First-principles data

Within DFT-LDA, neutral antisite Bi on the vanadium sublattice in BiVP₂Br₂ (space group Pm, no. 6) (24-site supercell) is found to have a density of states within about 0.4 eV of the Fermi energy of 0.382 states/eV per atom.
TaSi₄C₅ (space group P3m1, no. 156) was studied in revTPSS, where its density of states within about 0.4 eV of the Fermi energy equals 0.214 states/eV per atom.
A neutral Zn vacancy in Ag3Zn (space group Pm-3m) (32-atom cell) was studied in revPBE+D3(BJ), where its density of states within about 0.4 eV of the Fermi energy equals 0.282 states/eV per atom.
Within DFT (PBE), ScCoSi (space group Pnma, no. 62) is found to have a density of states within about 0.4 eV of the Fermi energy of 0.549 states/eV per atom.
Within DFT (PBEsol), a neutral Mg vacancy (next to 2 As and 10 Mg) in Mg₆SnAs (space group Amm2, no. 38) (32-site supercell) is found to have a density of states within about 0.4 eV of the Fermi energy of 0.362 states/eV per atom.
C substituting for N in rock-salt ZrN (space group Fm-3m) (1 in 16) was studied in DFT (PBE), where its density of states within about 0.4 eV of the Fermi energy equals 0.304 states/eV per atom.
Neutral interstitial N in Ta₂NbN₃ (space group P6̄2c, no. 190) (36-site supercell) was studied in DFT (PBEsol), where its density of states within about 0.4 eV of the Fermi energy equals 0.096 states/eV per atom.
Within revTPSS, TiSnTe₄ (space group P3m1, no. 156) is found to have a density of states within about 0.4 eV of the Fermi energy of 0.563 states/eV per atom.
alpha-Ti was studied in DFT-LDA, where its density of states within about 0.4 eV of the Fermi energy equals 1.392 states/eV per atom.
Within r2SCAN meta-GGA, As substituting for Si in NiSi₂ (space group Fm3̄m, no. 225) (on 1 of 16 sublattice sites) is found to have a density of states within about 0.4 eV of the Fermi energy of 0.266 states/eV per atom.
Within DFT (PBEsol), neutral antisite Pt on the Pd sublattice (site 1 of 3) in PdPtGe (space group P1, no. 1) (27-site supercell) is found to have a density of states within about 0.4 eV of the Fermi energy of 0.226 states/eV per atom.
La substituting for Y in C15 YRh₂ (La doping level: 12.5%) was studied in DFT (PBEsol), where its density of states within about 0.4 eV of the Fermi energy equals 0.710 states/eV per atom.